DFT results

According to PBEsol, Tl2SrZn2S4 (space group C2/m) has a calculated lowest direct band-gap energy E_dir of 1.766 eV. At the r2SCAN level, tetragonal In₂CS (space group I4̄2d, no. 122) (+4.5% uniaxial strain along [110], other dimensions held) shows a calculated lowest direct band-gap energy E_dir of 0.651 eV. At the GFN1-xTB (tight binding) level, orthorhombic B₆NP₅ (space group Pmm2, no. 25) (+3% biaxial strain in the (001) plane) shows a calculated lowest direct band-gap energy E_dir of 1.565 eV. At the GW (G0W0 from PBEsol) level, Sb3As5O14 (space group P-1) shows a calculated lowest direct band-gap energy E_dir of 3.809 eV. According to DSH, C12H10Cl2ZnN2O4 (space group P-1) has a calculated lowest direct band-gap energy E_dir of 5.980 eV. At the BLYP level, BiAgCs₂Cl₆ double perovskite (space group Fm3̄m, no. 225) shows a calculated lowest direct band-gap energy E_dir of 2.845 eV. According to r2SCAN, monoclinic Bi₃InSTe₅ (space group Cm, no. 8) has a calculated lowest direct band-gap energy E_dir of 1.249 eV. At the AM05 level, orthorhombic Zn₃Hg₂MgTe₆ (space group Pmm2, no. 25) (at 1 GPa) shows a calculated lowest direct band-gap energy E_dir of 0.545 eV.